{"formula": "gas-phase reaction SeH2 → Se + H2", "xc": "ωB97M(2)//PBE0-D3(BJ)", "remark": "not checked against measurements", "enthalpy change of the reaction at 298 K [kJ/mol]": 210.3}
{"formula": "abstraction reaction RhCl3 + SiH3 → RhCl2 + SiH3Cl in the gas phase", "xc": "PBE0-D3(BJ)//ωB97X-D3(BJ)", "remark": "the same calculation in ωB97M-V missed its lab check on transition metals' reaction enthalpies; a ground state's spin is unsure", "ΔH of reaction at 298 K [kJ/mol]": -253.4}
{"formula": "gas-phase reaction Zr(NiPr2)(OMe)3 → Zr(NHiPr)(OMe)3 + propene", "xc": "ωB97M(2)//PBE0-D3(BJ)", "remark": "not checked against measurements", "enthalpy change of the reaction at 298 K [kJ/mol]": 73.0}
{"formula": "gas-phase reaction CH2ICHO → CH2CO + HI", "xc": "PBE0-D3(BJ)", "remark": "not checked against measurements", "molar reaction enthalpy at 298 K [kJ/mol]": 60.4, "entropy change on reaction at a temperature of 298 K and a pressure of 1 bar [J/(mol K)]": 131}
{"formula": "gas-phase reaction Si(CH3)3(OC(CH3)(CHC(CH3)(O))) → Si(CH3)(OC(CH3)(CHC(CH3)(O))) + C2H6", "xc": "PBE0-D3(BJ)", "remark": "not checked against measurements", "molar reaction enthalpy at 298 K [kJ/mol]": 143.7, "entropy change on reaction at a temperature of 298 K and a pressure of 1 bar [J/(mol K)]": 132}
{"formula": "gas-phase reaction MoCpEt(CO)3 + NH3 → MoEt(NH2)(CO)3 + CpH", "xc": "CCSD(T)//PBE0-D3(BJ)", "remark": "not checked against measurements", "enthalpy change of the reaction at 298 K [kJ/mol]": 196.9}
{"formula": "gas-phase reaction RuO4 + Si(NH2)(OSiH3)3 → RuO3(NHSi(OSiH3)3)(OH)", "case": "second reactant: a molecular model of an amino group on oxide; surface modeled: silicon oxynitride", "xc": "ωB97M-V//ωB97X-D3(BJ)", "remark": "not checked against measurements; a species has a lower, rearranged form", "ΔH of reaction at 298 K [kJ/mol]": 101.5, "ΔGr at 1 bar and 100 °C [kJ/mol]": 172.9, "ΔGr at 1 bar and 200 °C [kJ/mol]": 192.2, "ΔGr at 1 bar and 300 °C [kJ/mol]": 211.2, "ΔGr at 1 bar and 400 °C [kJ/mol]": 230.0}
{"formula": "gas-phase silylation Cu(P(CH3)3)(acac) + SiH4 → Cu(P(CH3)3)(SiH3) + Hacac", "case": "Hacac: acetylacetone (enol), acac: acetylacetonate", "xc": "PBE0-D3(BJ)//ωB97X-D3(BJ)", "remark": "not checked against measurements", "ΔH of reaction at 298 K [kJ/mol]": 70.6}
{"formula": "the gas-phase ligand exchange GaF3 + AlH3 → GaHF2 + AlH2F", "xc": "r2SCAN-D4//ωB97X-D3(BJ)", "remark": "not checked against measurements", "ΔH of reaction at 298 K [kJ/mol]": -135.9}
{"formula": "reaction of TaCl5 with HI to form TaCl4I and HCl in the gas phase", "xc": "CCSD(T)//ωB97X-D3(BJ)", "remark": "the same calculation in ωB97M-V missed its lab check on transition metals' reaction enthalpies", "ΔH of reaction at 298 K [kJ/mol]": 8.1}
{"formula": "gas-phase reaction MoOF4 + B(OH)(OSiH3)2 → Mo(OB(OSiH3)2)(OH)F4", "case": "second reactant: a molecular model of boron's hydroxyl; surface modeled: silica", "xc": "r2SCAN-D4//ωB97X-D3(BJ)", "remark": "not checked against measurements", "ΔH of reaction at 298 K [kJ/mol]": 10.6}
{"formula": "the gas-phase addition OsO4 + NH3 → OsO2(NH2O)(OH)", "xc": "CCSD(T)//ωB97X-D3(BJ)", "remark": "not checked against measurements", "ΔH of reaction at 298 K [kJ/mol]": 117.0}
{"formula": "gas-phase silylation WH2Cp2 + SiH2Cl2 → WH(SiHCl2)Cp2 + H2", "xc": "PBE0-D3(BJ)//ωB97X-D3(BJ)", "remark": "not checked against measurements", "ΔH of reaction at 298 K [kJ/mol]": -66.9}
{"formula": "gas-phase reaction AlEt2Cl + H2O → AlEtCl(OH) + C2H6", "xc": "CCSD(T)//PBE0-D3(BJ)", "remark": "not checked against measurements", "enthalpy change of the reaction at 298 K [kJ/mol]": -148.1}
{"formula": "vapor-phase conversion of WOF4 and AlH(CH3)2 into WH(O)F3 and Al(CH3)2F by exchange of ligands", "xc": "CCSD(T)//ωB97X-D3(BJ)", "remark": "not checked against measurements", "ΔH of reaction at 298 K [kJ/mol]": -67.1}
{"formula": "gas-phase reaction tmeda → 2 CH3N(CH2)CH3", "case": "tmeda: tetramethylethylenediamine", "xc": "ωB97M(2)//PBE0-D3(BJ)", "remark": "not checked against measurements", "molar reaction enthalpy at 298 K [kJ/mol]": 301.7}
{"formula": "gas-phase oxidative addition of SiH4 to MoBr4 to form MoH(SiH3)Br4", "xc": "ωB97M-V//ωB97X-D3(BJ)", "remark": "this method missed its lab check on transition metals' reaction enthalpies; a species has a lower, rearranged form", "ΔH of reaction at 298 K [kJ/mol]": 131.1, "ΔGr at 1 bar and 100 °C [kJ/mol]": 182.2, "ΔGr at 1 bar and 200 °C [kJ/mol]": 195.7, "ΔGr at 1 bar and 300 °C [kJ/mol]": 208.8, "ΔGr at 1 bar and 400 °C [kJ/mol]": 221.8}
{"formula": "gas-phase reaction Hf(NMe2)3(NEt2) → HfH(NMe2)3 + EtN=CHMe", "xc": "r2SCAN-D4//PBE0-D3(BJ)", "remark": "not checked against measurements", "enthalpy change of the reaction at 298 K [kJ/mol]": 171.0}
{"formula": "gas-phase reaction PH2(NiPr2) → PH3 + iPrN=CMe2", "xc": "ωB97M(2)//PBE0-D3(BJ)", "remark": "not checked against measurements", "enthalpy change of the reaction at 298 K [kJ/mol]": 48.1}
{"formula": "gas-phase reaction AlH2I → AlH2 + I", "xc": "ωB97M(2)//PBE0-D3(BJ)", "remark": "not checked against measurements", "molar reaction enthalpy at 298 K [kJ/mol]": 354.8}
{"formula": "gas-phase reaction SiF(CH3)3 → Si(CH2)(CH3)2 + HF", "xc": "PBE0-D3(BJ)", "remark": "not checked against measurements", "molar reaction enthalpy at 298 K [kJ/mol]": 360.9, "entropy change on reaction at a temperature of 298 K and a pressure of 1 bar [J/(mol K)]": 147}
{"formula": "gas-phase reaction ZnMe(OiPr) → ZnMe(OH) + propene", "xc": "CCSD(T)//PBE0-D3(BJ)", "remark": "not checked against measurements", "enthalpy change of the reaction at 298 K [kJ/mol]": 56.0}
{"formula": "the gas-phase protolysis Al(CH3CH(CH3)O)(CH3)2 + HCl → Al(CH3CH(CH3)O)(CH3)Cl + CH4", "xc": "r2SCAN-D4//ωB97X-D3(BJ)", "ΔH of reaction at 298 K [kJ/mol]": -171.8}
{"formula": "gas-phase reaction Al(N(CH3)2)3 → Al(N(CH3)2)2 + N(CH3)2", "xc": "CCSD(T)//PBE0-D3(BJ)", "remark": "not checked against measurements", "molar reaction enthalpy at 298 K [kJ/mol]": 390.1}
{"formula": "gas-phase reaction AlH2Cp → AlH2 + Cp", "xc": "r2SCAN+rVV10//PBE0-D3(BJ)", "remark": "not checked against measurements", "molar reaction enthalpy at 298 K [kJ/mol]": 325.7}
{"formula": "gas-phase oxidative addition Rh(EtCp) + H2 → RhH2(EtCp)", "xc": "PW6B95-D3(BJ)//ωB97X-D3(BJ)", "remark": "the same calculation in ωB97M-V missed its lab check on transition metals' reaction enthalpies", "ΔH of reaction at 298 K [kJ/mol]": -111.0}
{"formula": "gas-phase reaction Co(iPr-amd)2 → Co(iPr-amd)(CH3) + CH3CH(CH3)NCNCH(CH3)CH3", "case": "iPr-amd: N,N'-diisopropylacetamidinate", "xc": "ωB97M-V//PBE0-D3(BJ)", "remark": "not checked against measurements", "molar reaction enthalpy at 298 K [kJ/mol]": 242.6}
{"formula": "gas-phase reaction SiF3CH3 → CH3 + SiF3", "xc": "r2SCAN+rVV10//PBE0-D3(BJ)", "molar reaction enthalpy at 298 K [kJ/mol]": 399.3}
{"formula": "the gas-phase ligand exchange MoCl5 + Zn(C2H5)2 → Mo(C2H5)Cl4 + Zn(C2H5)Cl", "xc": "CCSD(T)//ωB97X-D3(BJ)", "remark": "not checked against measurements", "ΔH of reaction at 298 K [kJ/mol]": -105.2}
{"formula": "reaction of SiH(CH3)3 with N2H4 to form Si(CH3)3(NHNH2) and H2 in the gas phase", "xc": "ωB97M-V//ωB97X-D3(BJ)", "ΔH of reaction at 298 K [kJ/mol]": -50.7, "ΔGr at 1 bar and 100 °C [kJ/mol]": -40.1, "ΔGr at 1 bar and 200 °C [kJ/mol]": -37.7, "ΔGr at 1 bar and 300 °C [kJ/mol]": -35.6, "ΔGr at 1 bar and 400 °C [kJ/mol]": -33.8}
{"formula": "the gas-phase oxidative addition RhCl3 + SiH4 → RhH(SiH3)Cl3", "xc": "CCSD(T)//ωB97X-D3(BJ)", "remark": "the same calculation in ωB97M-V missed its lab check on transition metals' reaction enthalpies; a ground state's spin is unsure; a species has a lower, rearranged form; the bond is only partly broken in the product", "ΔH of reaction at 298 K [kJ/mol]": -87.7}
{"formula": "abstraction reaction MoF6 + SiCl3 → MoF5 + SiCl3F in the gas phase", "xc": "ωB97M-V//ωB97X-D3(BJ)", "remark": "this method missed its lab check on transition metals' reaction enthalpies", "ΔH of reaction at 298 K [kJ/mol]": -303.4, "ΔGr at 1 bar and 100 °C [kJ/mol]": -312.6, "ΔGr at 1 bar and 200 °C [kJ/mol]": -314.8, "ΔGr at 1 bar and 300 °C [kJ/mol]": -316.9, "ΔGr at 1 bar and 400 °C [kJ/mol]": -319.0}